DFT results

At the r2SCAN on HSE06 geometries level, an Oᵢ-Cl_O pair in monoclinic ZrO₂ (charge -2, spin 1/2, on the O site with 3 Zr at a mean 2.09 Å, about C1 symmetry, nucleus: Cl with 4 Zr at 2.46 to 2.79 Å and 6 O at 2.52 to 2.81 Å, part of the defect, 2.48 Å from the atom with the most spin) (remark: the isotropic part lacks core polarization; in a test radical the isotropic part was over 25% off the all-electron value) shows a ³⁵Cl isotropic hyperfine coupling constant of -2.61 MHz and an A_aniso(³⁵Cl) (A∥ = A_iso + 2A_aniso) of -0.25 MHz.
According to r2SCAN on HSE06 geometries, a La_Al-Cl_O pair in α-Al₂O₃ (R3̄c, no. 167) (charge 0, spin 1/2, about C1 symmetry, nucleus: Cl with 3 Al at 2.13 to 2.25 Å and 1 La at 2.61 Å, part of the defect, 2.61 Å from the atom with the most spin) (remark: this charge is never the stable one; the isotropic part lacks core polarization; in a test radical the isotropic part was over 25% off the all-electron value) has a ³⁵Cl isotropic hyperfine coupling constant of 0.62 MHz and an A_aniso(³⁵Cl) (A∥ = A_iso + 2A_aniso) of -0.31 MHz.
According to PBEsol on HSE06 geometries, a Si_C-Cl_C pair in 4H-SiC (P6₃mc, no. 186) (4H polytype, charge +2, spin 1/2, on the hexagonal site of C and the quasi-cubic site of C, about Cs symmetry, nucleus: Cl with 4 Si at 2.23 to 2.54 Å, part of the defect, 2.54 Å from the atom with the most spin) (remark: the isotropic part lacks core polarization; in a test radical the isotropic part was over 25% off the all-electron value) has a ³⁵Cl isotropic hyperfine coupling constant of 80.4 MHz and an A_aniso(³⁵Cl) (A∥ = A_iso + 2A_aniso) of 1.53 MHz.